TlBa5I5 (C2/m) / r²SCAN+rVV10 / density of states at the Fermi level 0.21 per eV per atom
V4W3Mo4 (C2/m) / DFT-r2SCAN / density of states at the Fermi level 0.51 per eV per atom
Ca2Ir2GeSi (P4mm) / DFT-r2SCAN / density of states at the Fermi level 0.49 per eV per atom
LaSc4 (I4/m) / DFT-r2SCAN / density of states at the Fermi level 1.52 per eV per atom
W13Mo3 (Amm2) / DFT-r2SCAN / density of states at the Fermi level 0.38 per eV per atom
La8Co2N (C2/m) / DFT-r2SCAN / density of states at the Fermi level 0.87 per eV per atom
Cu6AuGe (P-6m2) / DFT-r2SCAN / density of states at the Fermi level 0.30 per eV per atom
Ti5B2Bi (I4/mcm) / DFT-r2SCAN / density of states at the Fermi level 0.89 per eV per atom
Pd4Pt2B (Fddd) / DFT-r2SCAN / density of states at the Fermi level 0.76 per eV per atom
CoAuZn6 (P4/mmm) / DFT-r2SCAN / density of states at the Fermi level 0.24 per eV per atom
LaNiAg2 (Cmcm) / DFT-r2SCAN / density of states at the Fermi level 0.49 per eV per atom
La2SnSb4 (P-4m2) / r²SCAN+rVV10 / density of states at the Fermi level 0.31 per eV per atom
Cu6AuAl2 (P-1) / DFT-r2SCAN / density of states at the Fermi level 0.27 per eV per atom
Y2Co2Al (Cmmm) / DFT-r2SCAN / density of states at the Fermi level 0.46 per eV per atom
BaPdAg2In (Imm2) / DFT-r2SCAN / density of states at the Fermi level 0.48 per eV per atom
Cu4P (I-42m) / DFT-r2SCAN / density of states at the Fermi level 0.19 per eV per atom